First-principles data

At the r²SCAN+U level, NaIn2MoF8 [C2/m] shows an electron mass (normal to the ab plane) of 0.41 m_e, an electron mass (along a) of 3.6 m_e and an electron mass (along b) of 5.2 m_e. According to r²SCAN+U+rVV10, CsSnVBr6 [P312] has an electron mass (in the ab plane) of 26 m_e.